{"formula": "tetragonal Ag2CaO4", "sg": "I41/a", "case": "Pd replacing Ag, 1 in 8", "xc": "SCAN+rVV10", "total spin moment per cell [μB]": 1, "maximum local spin moment [μB]": 0.504}
{"formula": "hexagonal MnMg15", "sg": "P-6m2", "case": "neutral Mg vacancy (site 5 of 5), 48-atom cell", "xc": "DFT (r2SCAN)", "remark": "doubtful", "total spin moment per cell [μB]": 12.36}
{"formula": "trigonal ScRbGeBr6", "sg": "P312", "case": "Cd replacing Sc, 1 in 6", "xc": "DFT-PBEsol", "total spin moment per cell [μB]": 1, "maximum local spin moment [μB]": 0.068}
{"formula": "Zr3S2Se4", "sg": "P3m1", "case": "Sb substituting for Se (site 4 of 4), 1 in 16", "xc": "r2SCAN+rVV10", "remark": "doubtful: the moment doesn't fit the electron count, so bands are partly filled on this k-mesh", "total spin moment per cell [μB]": 0.556, "maximum local spin moment [μB]": 0.201}
{"formula": "Sr2ZrMnO6", "sg": "Fm-3m", "case": "K substituting for Sr, 1 in 8", "xc": "optB86b-vdW+U", "remark": "not the ground state; doubtful: the moment doesn't fit the electron count, so bands are partly filled on this k-mesh", "total spin moment per cell [μB]": 12.29, "maximum local spin moment [μB]": 2.938}
{"formula": "rhombohedral In7Te10", "sg": "R32", "case": "Mo replacing Te (site 3 of 5), 1 in 20", "xc": "DFT (LDA)", "total spin moment per cell [μB]": 4, "maximum local spin moment [μB]": 2.824}
{"formula": "HNiOF", "sg": "R3m", "case": "neutral Ni vacancy, 28-atom cell", "xc": "DFT (r2SCAN)", "total spin moment per cell [μB]": 14, "maximum local spin moment [μB]": 1.841}
{"formula": "monoclinic Li3Cs2I5", "sg": "C2/m", "case": "Te replacing I (3-fold site), 10% Te", "xc": "DFT (r2SCAN)", "total spin moment per cell [μB]": 1, "maximum local spin moment [μB]": 0.511}